We ran Boltzmann equation in r2SCAN on strontium platinum arsenide (SrPt4As6) (C2/c, no. 15) and found that its wave-like tunneling fraction of the lattice thermal conductivity at 300 K from the Boltzmann transport equation with r2SCAN is 1.30 %, its ratio of largest to smallest principal lattice thermal conductivity at 300 K from the phonon Boltzmann equation at the r²SCAN level is 1.19, its smallest eigenvalue of the κ_L tensor at 300 K (r2SCAN-BTE) is 8.45 W m⁻¹ K⁻¹, its average phonon linewidth-to-frequency ratio at 300 K from the Boltzmann transport equation with r2SCAN is 0.44 % and its BTE-calculated mean phonon thermal conductivity κ_ph at 300 K using the r²SCAN functional is 9.18 W m⁻¹ K⁻¹.